Calculations on hexagonal Ba2CuLi in P6_3/mmc with vdW-DF-cx yield a magnetic moment of 0.00 μB/atom. With r²SCAN, we obtain for Tm3Sb in P42/n (remark: 4f moments left out; the magnetic order is undecided) a largest atomic moment of 0.15 μB, a magnetisation of 0.07 T and a size of the spin polarisation at Fermi level of 2 %.